Calculated properties

compound; space group; case; measured; functional; remark; E_surf [J/m²]
Y2Al3As2; C2/m; (001) surface, 21.0 Å film; -; PBEsol; -; 0.69
PbSbO2Br; I4mm; (100) surface, 3.9 Å film; -; MACE-MPA-0 (machine-learned potential); -; 0.26
MgHg2S3; P3m1, #156; (11-20)-oriented surface, 6.2-Å-thick slab; -; PET-OMat-S (machine-learned potential); -; 0.32
Ta2CuAl; Pmmm, #47; (110)-oriented surface, 6.9-Å-thick slab; -; PET-OMAD-S (machine-learned potential); -; 2.15
ScCdInO4; R3m, #160; (11-20)-oriented surface, 7.0-Å-thick slab; -; PBE; -; 0.89
ZrTiC2; Pmmn; (010) surface, 4.8 Å film; -; PET-OMAD-S (machine-learned potential); -; 2.77
LaYAl6; P-6m2, #187; (11-20)-oriented surface, 16.1-Å-thick slab; -; PBEsol; -; 1.30
MoRuN2; P6_3/mmc, #194; (11-20)-oriented surface, 4.3-Å-thick slab; -; PBEsol; -; 2.20
Cd2P3I; C2/c, #15; (001)-oriented surface, 11.1-Å-thick slab; -; PET-OMAD-S+D3(BJ) (machine-learned potential); -; 1.00
WMo; Cmmm; (010) surface, 6.7 Å film; -; PBE; -; 3.11
L11 NiCu; -; (11-20)-oriented surface, 4.9-Å-thick slab; -; BLYP; doubtful: it includes the strain energy of another functional's geometry; 1.72
TiNbAlC; P-3m1; (10-10) surface, 13.3 Å film; -; PET-OMat-S (machine-learned potential); -; 2.56
omega-phase titanium; -; (10-10)-oriented surface, 5.1-Å-thick slab; Ti (phase not stated): mean surface energy 1.69 J/m² (at melting point); RPBE; -; 1.98
Zr3CN2; I4/mmm, #139; (001)-oriented surface, 6.9-Å-thick slab; -; PET-MAD-S 1.6 (machine-learned potential); -; 1.37
AgSnTeSe; R3m, #160; (11-20)-oriented surface, 6.3-Å-thick slab; -; MACE-MPA-0 (machine-learned potential); -; 0.30
SrPd2Ge2; I4/mmm, #139; (100)-oriented surface, 4.4-Å-thick slab; -; PET-OMAD-S (machine-learned potential); -; 0.89
CoGa3; P42/mnm; (100) surface, 12.5 Å film; -; MACE-MPA-0 (machine-learned potential); -; 1.39
wurtzite aluminium arsenide; -; (10-10)-oriented surface, 3.5-Å-thick slab; -; PBE; -; 0.52
ZrTi4N5; Immm, #71; (001)-oriented surface, 22.9-Å-thick slab; -; PET-MAD-S 1.6 (machine-learned potential); -; 3.00
Se2SiO6; P21/c; (010) surface, 6.5 Å film; -; rSCAN; doubtful: it includes the strain energy of another functional's geometry; 1.37
ZnInAlO4; R3m; (11-20) surface, 8.2 Å film; -; PET-MAD-S 1.6 (machine-learned potential); -; 1.31
zincblende cadmium monoxide; -; (110)-oriented surface, 7.3-Å-thick slab; CdO (Fm-3m): mean surface energy 0.5 J/m² (rough surface enthalpy from heat of dissolution of powder, heat of solution calorimetry); PET-OMat-S (machine-learned potential); -; 0.71
HfZrTi2N4; R-3m, #166; (11-20)-oriented surface, 4.7-Å-thick slab; -; PBEsol; doubtful: it includes the strain energy of another functional's geometry; 3.06
TiNbRu4Al2; R-3m, #166; (10-10)-oriented surface, 5.0-Å-thick slab; -; PBEsol; -; 3.01
Zr2CSn MAX phase; P6_3/mmc, #194; (11-20)-oriented surface, 6.8-Å-thick slab; -; r2SCAN; doubtful: it includes the strain energy of another functional's geometry; 1.99
LiSi2N3; Cmc2_1, #36; (110)-oriented surface, 13.7-Å-thick slab; -; PBE+D3(BJ); doubtful: it includes the strain energy of another functional's geometry; 2.17
Sc2Ni2Sn; P4/mbm, #127; (100)-oriented surface, 10.7-Å-thick slab; -; SevenNet-l3i5 (machine-learned potential); -; 1.24
CdHgSSe; P3m1, #156; (11-20)-oriented surface, 8.6-Å-thick slab; -; MACE-MPA-0+D3(BJ) (machine-learned potential); -; 0.34
CeCo2Si2; I4/mmm, #139; (100)-oriented surface, 3.9-Å-thick slab; -; r2SCAN+rVV10; -; 2.07
scandium(III) oxide (Sc2O3); P-3m1, #164; (0001)-oriented surface, 22.2-Å-thick slab; -; rigid-ion Morse (force field); -; 0.53
vanadium(II) selenide (VSe); P6_3/mmc, #194; (10-10)-oriented surface, 15.8-Å-thick slab; -; SevenNet-l3i5 (machine-learned potential); -; 0.57
WN; P63mc; (10-10) surface, 10.0 Å film; -; PBEsol; -; 1.38